[DFT (r2SCAN)] tetragonal Pt4Cu3Al (space group I4/mmm): atomic volume = 13.6 A^3/atom